Computed values

| formula | space group | case | experiment | theory | remark | result |
|---|---|---|---|---|---|---|
| gas-phase reaction Si(CH3)3(N(CH3)2) → SiH(CH3)3 + CH3NCH2 | - | - | - | PBE0-D3(BJ) | the same calculation in ωB97M-V missed its lab check on main-group barriers | activation enthalpy at 298 K (one step) 329.7 kJ/mol; entropy change on activation at 298 K and 1 bar, one step -9 J/(mol K) |
| silicon dangling bond with three silicon neighbors after hydrogen addition, close to the interface of Si2N2O with Si(001) | - | 1.0 Å deep in Si, measured from interface 2 | - | HISS | one site in one model; shallow levels aren't counted; a lower structure may be missing | stable charge state throughout the Si band gap 0.00 e |
| (2×2)-O/Ru(0001) (0.25 ML, hcp hollow) | - | Cl atom (bonded to Hf, and to Ru of the surface; one of 2 alike) of intact adsorbed HfCl4, surface coverage 0.99 nm⁻² | - | r2SCAN+rVV10 | - | internuclear distance of the chlorine-hafnium bond 2.52 Å; chlorine–ruthenium bond distance to the surface 2.49 Å; height h above the top non-H atom of the adsorbate-free slab 1.3 Å |
| N2H4 adsorbed on the fluorinated wurtzite ZnO(10-10) surface with a surface F density of 11.9 nm⁻² | - | molecular adsorbate, areal density 0.75 nm⁻² | - | r2SCAN+rVV10 | the surface is metastable, as it has a lower form; a bond of the surface opens | deformation energy of the substrate 1.10 eV; adsorbate deformation energy 0.03 eV; ΔE_int of the deformed adsorbate and slab -3.19 eV; nonlocal dispersion contribution to the adsorption energy -0.30 eV; ΔZPE of adsorption 0.15 eV; highest harmonic ν̃ of the adsorbate 3494 cm-1 |
| bare W(110) | - | surface W atom (bonded to 10 W, and to O and C of the adsorbate; 0.1 Å above the adsorbate-free surface's top heavy atom; one of 2 alike) beside reacted Mo(CO)6 (split into C5MoO5 (on W) and CO (on W)), coverage 0.88 per nm² | - | PBEsol ΔSCF on r2SCAN+rVV10 geometries | its lab check passed, but had no case like this; other products may be lower | BE(W 4f7/2) relative to the Fermi edge with single-line experimental calibration 31.56 eV; W 4f7/2 core-level shift with respect to the substrate line 0.17 eV |
| wurtzite AlN alloyed with Mg and Si at 16.7% and 16.7% of the cation sites, respectively | - | (0001) monodomain film, in-plane biaxial strain +3%, a single quasi-random Al32Mg8Si8N48 configuration | - | LDA | the same calculation in r2SCAN+rVV10 missed its lab check | piezoelectric charge constant d33,f of a clamped film, perpendicular to the film plane 9.21 pm/V |
| InGaZnO4 in a low-density amorphous state at 5.24 g/cm³ | - | In atom (bonded to 5 O; 3.96 Å from the defect) at an O vacancy holding one H (charge -1; as H on metal; the missing O was bonded to 1 In, 1 Ga and 1 Zn; nearest metals In at 1.5 Å, Ga at 1.7 Å, Zn at 1.9 Å, Zn at 3.4 Å and Zn at 3.4 Å) | - | r²SCAN | such values missed their lab check, which had only other elements; a learned potential made the glass; metals trap two of the electrons, and in HSE06 such forms are almost never as stable as charge +1 | nuclear quadrupole interaction constant C_Q(¹¹⁵In) -162 MHz; η (EFG) 0.82 |
| amorphous In-Ga-Zn oxide (In:Ga:Zn = 4:2:3) | - | O atom (bonded to 2 In and 1 Ga; 2.91 Å from the defect) at interstitial H (charge -1; as a hydroxyl; nearest metals In at 2.4 Å, In at 2.5 Å, Ga at 2.9 Å, Ga at 2.9 Å and In at 3.1 Å) | - | r²SCAN | such values missed their lab check; a learned potential made the glass; it may ionize in a larger cell; metals trap two of the electrons, and in HSE06 such forms are almost never as stable as charge +1; includes a lasting rearrangement of the glass | C_Q(¹⁷O) 5.24 MHz; η (EFG) 0.37 |
| amorphous In-Zn oxide (In:Zn = 1:5) | - | O atom (bonded to 1 In and 3 Zn at 1.94 to 2.26 Å), defect-free, quenched sample 2 | - | LAK on r2SCAN geometries | such values missed their lab check; a learned potential made the glass; the sign means little, as η is near 1 | C_Q(¹⁷O) -2.50 MHz |
| oxidation by aqueous Br2 of the Si–Si bond in silicon modeled as a Si(OH)3–SiH3 cluster | - | etchant conc. 1 M, single-step oxidation, 3 added explicit H₂O | - | ωB97M-V/SMD//B3LYP-D4 | this method missed its lab check; a structure keeps a stray imaginary mode | Gibbs free energy of the reactant complex relative to the separated reactants at 25 °C 25.3 kJ/mol |
| amorphous SiO2 surface with an OH density of 4.1 nm⁻² | - | GeCl4 adsorbed, 1.45 nm² periodic slab, gas held at 10 Pa | - | transition-state theory on r2SCAN+rVV10 | not checked against measurements; one patch of a glass that a learned potential made; the reference surface relaxed to a lower form; the slab has a lower form | log10 of the equilibrium fractional coverage of the molecular (non-dissociated) precursor state at 250 °C, ignoring its reactions -6.9 |
| gas-phase dissociative ionization e⁻ + SiCl2(NCMe) → SiCl(NCMe) + Cl⁺ + 2 e⁻ | - | NCMe: acetonitrile | - | r2SCAN-D4//ωB97X-D3(BJ) | not checked against measurements | minimum energy thermochemically required for the reaction at 0 K 16.88 eV |
| Ir | Fm-3m | - | Ir (fcc, Fm-3m): cohesive energy = 160 kcal/mol (heat of sublimation) | rev-vdW-DF2 | - | cohesion energy 7.71 eV atom⁻¹ |
| an O vacancy holding two H in amorphous In-Ga oxide (In:Ga = 1:2) | - | mean over sites | - | HSE06 + transition-state theory with r2SCAN prefactors | a learned potential made the glass; not checked against measurements; a larger cell would probably lower r2SCAN's barrier at some sites | common logarithm of the lowest-barrier rate per second for one of two metal-bound H moving to form a hydroxyl, the other H staying on metal, q = 0, 100 °C -3.2; common logarithm of the lowest-barrier rate per second for one of two metal-bound H moving to form a hydroxyl, the other H staying on metal, q = 0, 250 °C 1.5; common logarithm of the lowest-barrier rate per second for one of two metal-bound H moving to form a hydroxyl, the other H staying on metal, q = 0, 400 °C 4.1 |
| amorphous mixed oxide of indium, gallium and zinc in the atomic proportions 4:1:1 | - | In atom (bonded to 5 O at 2.07 to 2.22 Å), pristine, quenched model 2 | - | r2SCAN with semicore states | such values missed their lab check, which had only other elements; a learned potential made the glass | nuclear quadrupole interaction constant C_Q(¹¹⁵In) 295 MHz |
| zinc-blende GaP | - | complex of a substitutional Zn impurity at the Ga site and an interstitial H atom, charge 0, C3v symmetry, atom: the defect's H, with 1 P and 1 Zn as neighbours | - | r²SCAN | - | on-site IFC along the stiffest principal axis (rest of the lattice fixed) 21.6 eV/Å²; on-site IFC (intermediate axis, other atoms fixed) 0.61 eV/Å²; on-site IFC (softest axis, other atoms fixed) 0.60 eV/Å²; E_ZP(H) − E_ZP(D) in the harmonic approximation 57 meV |
| SiH2Cl2 adsorbed on Si-terminated C54-TiSi2(111) precovered with 8.8 Si per nm² | - | 1.36 nm² cell | - | rev-vdW-DF2 | this method missed its lab check on clean surfaces; an adsorbed state may be short-lived; it binds differently on the clean surface | adsorption energy penalty vs. the clean surface (positive = weaker binding) 0.10 eV |
| a regular Al-O bond near the interface of amorphous Al2O3 on amorphous InGaZn4O7 | - | 1.3 Å into the amorphous Al2O3 from interface 2, total charge 0, reaction: among the atoms of Al-O + HF, a step that breaks Ga-O, In-O, Zn-F, Zn-O, O-Al, O-H, Al-O and Al-O and forms In-O, Zn-O, O-Al, O-H, O-Al, Al-O, Al-F and Al-F | - | r²SCAN | one path at one site in one model; not checked against measurements | E_IS − E(site⁰) − E(HF, gas) -0.16 eV; formation energy of the final state from the neutral site and gas-phase HF 0.24 eV |
| atomic F adsorbed on bare hexagonal La2O3(0001) | - | coverage 0.83 per nm² | - | r2SCAN+rVV10 | - | deformation energy of the substrate 2.16 eV; ΔE_int of the deformed adsorbate and slab -5.15 eV; nonlocal dispersion contribution to the adsorption energy -0.06 eV; ΔZPE of adsorption 0.04 eV; highest harmonic ν̃ of the adsorbate 286 cm-1 |
| Lu-substituted wurtzite Al0.75Sc0.25N (2.08% cation-site substitution) | - | 0 GPa, Al35Sc12LuN48 quasirandom supercell, single configuration, one polar domain | - | r2SCAN+rVV10 | not checked against measurements | stress-form piezoelectric constant (e33) 2.24 C/m²; stress-form piezoelectric constant (e31) -0.71 C/m²; stress-form piezoelectric constant (e15) -0.28 C/m²; piezoelectric modulus e31,f of a laterally clamped film -1.90 C/m² |
| the reaction cyclo[CH(O)CHCHCHCH]* → cyclo[CCHCH(O)CHCH]* + H* on Mo(321) | - | - | - | harmonic transition-state theory on optB88-vdW//rev-vdW-DF2 | the same calculation in rev-vdW-DF2 missed its lab check on barriers | log10 k_fwd (s⁻¹) at 200 °C 5.0; log10 k_fwd (s⁻¹) at 300 °C 6.4; log10 k_fwd (s⁻¹) at 400 °C 7.4; log10 of the backward rate constant in site⁻¹ s⁻¹ at 300 °C and unit coverages 4.3 |
| adsorbed CH3N on Al/Co-terminated CoAl(110) | - | - | - | r2SCAN+rVV10//rev-vdW-DF2 | the same calculation in rev-vdW-DF2 missed its lab check; the slab's lower magnetic state isn't used | formation energy (gas-phase references: CH4, NH3, H2) 0.34 eV |
| monocation [Mn(C2H2N3)(H2O)5]⁺ in water solution | - | octahedral, sextet, ligand bound by 1 ring N; ligand, in any protonation state: 1,2,4-triazole | - | B3LYP-D4/C-PCM with no outer waters | - | bond length r(O-H) at the H bearing the most positive charge 0.971 Å; zero point energy E_ZP 442.4 kJ/mol; manganese coordination number (CN) 6 |
| gas-phase dissociative ionization e⁻ + PhEt → C8H9 (SMILES C[CH]c1ccccc1) + H⁺ + 2 e⁻ | - | parent molecule: ethylbenzene | - | r2SCAN-D4//ωB97X-D3(BJ) | - | minimum energy thermochemically required for the reaction at 0 K 17.03 eV |